## WO$_3$ (space group P$\bar{4}$2$_1$c), (100) slab
r2SCAN+rVV10 results
E$_{vac}$ − E$_{VBM}$: 8.20 eV

## (110) tetragonal BaTl2GeTe4 surface (space group #114)
r²SCAN results
E$_{vac}$ − E$_{VBM}$: 4.47 eV

## Sr$_3$Ca$_3$Al$_4$Te$_2$O$_{18}$ (space group P321), (10$\bar{1}$0) slab
r²SCAN results
E$_{vac}$ − E$_{VBM}$: 6.31 eV

## Nd$_2$TiVO$_6$ (space group C2/m), (111) slab
r²SCAN results
remark: 4f levels left out
E$_{vac}$ − E$_{VBM}$: 3.27 eV